Simulation summary

formula	case	method	remark	result
amorphous indium gallium oxide with an atomic In:Ga ratio of 1:5	O atom (bonded to 3 Ga; 2.78 Å from the defect) at an O vacancy holding one H (charge -1; as H on metal; the missing O was bonded to 1 In and 2 Ga; nearest metals Ga at 1.7 Å, In at 1.8 Å, Ga at 2.2 Å, Ga at 3.2 Å and Ga at 3.3 Å)	HSE06 on r²SCAN geometries	such values missed their lab check; a learned potential made the glass; metals trap two of the electrons, and in HSE06 such forms are almost never as stable as charge +1	¹⁷O quadrupolar coupling constant C_Q 4.59 MHz
amorphous In-Ga oxide (In:Ga = 2:1)	O atom (bonded to 1 In and 2 Ga at 1.87 to 2.17 Å), defect-free, quenched sample 4	r²SCAN with semicore states	such values missed their lab check; a learned potential made the glass	¹⁷O quadrupolar coupling constant C_Q 5.00 MHz
amorphous gallium zinc oxide with an atomic Ga:Zn ratio of 2:1	O atom (bonded to 3 Ga and 1 Zn; 2.66 Å from the defect) at an O vacancy holding one H (charge +1; as H on metal; the missing O was bonded to 3 Ga; nearest metals Ga at 1.6 Å, Ga at 2.7 Å, Ga at 3.2 Å, Ga at 3.4 Å and Zn at 3.4 Å)	LAK on r²SCAN geometries	such values missed their lab check; a learned potential made the glass	¹⁷O quadrupolar coupling constant C_Q 3.02 MHz
amorphous indium gallium oxide with an atomic In:Ga ratio of 3:1	O atom (bonded to 3 In and 1 Ga at 2.10 to 2.21 Å) (the lower in coupling of 2 such), pristine structure from quench run 8	LAK on r²SCAN geometries	such values missed their lab check; a learned potential made the glass	¹⁷O quadrupolar coupling constant C_Q -1.63 MHz
a-InGaZnO4 at a low density of 5.24 g/cm³	O atom (of a hydroxyl; neighbours Zn at 2.03 Å (which has 4 O), Zn at 2.12 Å (5 O), In at 2.37 Å (5 O); H at 0.968 Å; 0.97 Å from the defect) at interstitial H (charge -1; as a hydroxyl; nearest metals Zn at 2.5 Å, Zn at 2.6 Å, In at 2.8 Å, Ga at 2.9 Å and Zn at 3.1 Å)	LAK on r²SCAN geometries	such values missed their lab check; a learned potential made the glass; the structure isn't a minimum in HSE06; metals trap two of the electrons, and in HSE06 such forms are almost never as stable as charge +1	¹⁷O quadrupolar coupling constant C_Q -6.63 MHz; asymmetry ηQ of the quadrupole coupling tensor 0.65
amorphous oxide with a metal composition of In:Ga:Zn = 2:1:2	O atom (bonded to 2 Ga and 2 Zn at 1.88 to 2.20 Å), pristine structure from quench run 7	r²SCAN with semicore states	such values missed their lab check; a learned potential made the glass	¹⁷O quadrupolar coupling constant C_Q -4.23 MHz
amorphous indium gallium oxide with an atomic In:Ga ratio of 1:2	O atom (bonded to 3 In and 1 Ga; 3.99 Å from the defect) at interstitial H (charge -1; as a hydroxyl; nearest metals In at 2.5 Å, In at 2.5 Å, Ga at 2.5 Å, Ga at 2.6 Å and In at 2.6 Å)	r²SCAN	such values missed their lab check; a learned potential made the glass; metals trap two of the electrons, and in HSE06 such forms are almost never as stable as charge +1	¹⁷O quadrupolar coupling constant C_Q 1.63 MHz; asymmetry ηQ of the quadrupole coupling tensor 0.70
amorphous In-Ga-Zn oxide (In:Ga:Zn = 1:3:2)	O atom (bonded to 2 Ga and 1 Zn; 3.49 Å from the defect) at interstitial H (charge +1; as a hydroxyl; nearest metals Ga at 2.4 Å, Zn at 2.6 Å, Ga at 2.7 Å, Ga at 2.9 Å and Zn at 3.0 Å)	HSE06 on r²SCAN geometries	such values missed their lab check; a learned potential made the glass	¹⁷O quadrupolar coupling constant C_Q 6.16 MHz